formula & space group & case & method & remark & formation energy [eV] \\
\hline
monoclinic Pt$_5$PdTe$_{12}$ & C2/m, No. 12 & neutral missing Pt atom (VPt) (site 2 of 3), 36-atom cell, from the pure elements & HSE06+D3(BJ) & doubtful: it includes the strain energy of another functional's geometry & 3.03 \\
Hf5ZrN4O6 & Cm & neutral N vacancy (site 1 of 4), 32-atom cell, from the pure elements & DFT-PBEsol & - & 4.57 \\
Hf2Zr2NbS10 & P3m1 & neutral Hf vacancy (site 2 of 2), 45-atom cell, from the pure elements & r2SCAN+D3(BJ) & doubtful: the cells may differ in a second way, such as a distortion that only some of them made, so their differences needn't come from the stated change & 7.85 \\
cubic NaAg$_3$S$_2$ & Fd$\bar{3}$m, No. 227 & neutral missing S atom (VS), 24-atom cell, from the pure elements & rev-vdW-DF2 & doubtful: it includes the strain energy of another functional's geometry & 1.93 \\
trigonal InAl$_5$N$_5$As & P3m1, No. 156 & neutral missing Al atom (VAl) (site 4 of 5), 36-atom cell, from the pure elements & TM & doubtful: it includes the strain energy of another functional's geometry & 3.48 \\
hexagonal NbWCo$_6$ & P$\bar{6}$m2, No. 187 & neutral interstitial C atom (C$_{\mathrm{i}}$), 24-atom cell, from the pure elements & SevenNet-l3i5 (machine-learned potential) & - & 1.04 \\
rhombohedral SrZn$_3$Sb$_3$ & R$\bar{3}$, No. 148 & neutral native Zn interstitial (Zn$_{\mathrm{i}}$), 28-atom cell, from the pure elements & optB88-vdW & doubtful: it includes the strain energy of another functional's geometry & -0.21 \\
monoclinic ordered In$_{0.625}$Ga$_{0.125}$Al$_{0.25}$As & Pm, No. 6 & neutral missing In atom (VIn) (site 1 of 5), 32-atom cell, from the pure elements & r2SCAN+D4 & doubtful: it includes the strain energy of another functional's geometry & 3.91 \\
orthorhombic LaPd$_4$Zn & Cmmm, No. 65 & neutral native La interstitial (La$_{\mathrm{i}}$), 36-atom cell, from the pure elements & DFT (r2SCAN) & - & 1.50 \\
monoclinic TiNbO$_4$ & Cm, No. 8 & neutral missing O atom (VO) (site 7 of 9), 36-atom cell, from the pure elements & DFT (r2SCAN) & - & 6.12 \\
cubic TaFe$_4$Zn & F$\bar{4}$3m, No. 216 & neutral missing Ta atom (VTa), 24-atom cell, from the pure elements & DFT (r2SCAN) & - & 3.48 \\
ZrTeS$_4$ & - & neutral Te on the Zr site (TeZr) in a sheet, 36-atom cell, from the pure elements & DFT-PBEsol & - & 4.81 \\
triclinic Ga$_2$Al$_2$NP$_3$ & P1, No. 1 & neutral missing Ga atom (VGa) (next to 4 P), 32-atom cell, from the pure elements & MS-PBEl & doubtful: it includes the strain energy of another functional's geometry & 3.95 \\
tetragonal WMo$_2$Al & P4$_2$/mmc, No. 131 & neutral Mo on the Al site (MoAl), 32-atom cell, from the pure elements & hybrid DFT (HSE06) & doubtful: it includes the strain energy of another functional's geometry & 1.92 \\
tetragonal RhCu$_4$ & I4/m, No. 87 & neutral interstitial O atom (O$_{\mathrm{i}}$), 30-atom cell, Rh-rich & DFT-PBEsol & - & 0.57 \\
YFe2GeP & I4mm & neutral Fe-on-P antisite, 25-atom cell, from the pure elements & DFT (r2SCAN) & doubtful: the cells may be in different spin or electronic states, so their differences needn't come from the stated change & 2.46 \\
Au3Ag3Al2 & P-62m & neutral Au-on-Ag antisite, 24-atom cell, from the pure elements & DFT (r2SCAN) & - & 0.00 \\
monoclinic Hf$_2$Ta$_3$Ge$_4$ & P2$_1$/c, No. 14 & neutral Ge on the Ta site (GeTa) (14-fold site), 36-atom cell, from the pure elements & r2SCAN-L & doubtful: it includes the strain energy of another functional's geometry & 3.96 \\
orthorhombic IrCo$_6$Pt & Pmmm, No. 47 & neutral missing Pt atom (VPt), 32-atom cell, from the pure elements & MS-B86bl & doubtful: it includes the strain energy of another functional's geometry & 1.47 \\
orthorhombic Zr$_5$Ge$_2$Sb & Fmmm, No. 69 & neutral Zr on the Ge site (ZrGe), 32-atom cell, from the pure elements & PET-MAD-S 1.6 (machine-learned potential) & - & 3.29 \\
CdSnAsSb & I212121 & neutral Sb interstitial, 32-atom cell, from the pure elements & hybrid DFT (HSE06) & doubtful: it includes the strain energy of another functional's geometry & 2.89 \\
monoclinic Sr$_2$Cu$_2$ZrSe$_5$ & C2/m, No. 12 & neutral native Se interstitial (Se$_{\mathrm{i}}$), 30-atom cell, from the pure elements & PET-OMat-S (machine-learned potential) & - & 1.32 \\
triclinic Pb$_6$S$_2$Se$_3$Te & P$\bar{1}$, No. 2 & neutral missing S atom (VS), 36-atom cell, from the pure elements & r2SCAN+SOC & doubtful: it includes the strain energy of another functional's geometry & 2.09 \\
orthorhombic Rb$_2$Co$_2$NiS$_4$ & Fmmm, No. 69 & neutral missing Co atom (VCo), 36-atom cell, from the pure elements & hybrid DFT (HSE06) & doubtful: it includes the strain energy of another functional's geometry & 2.24 \\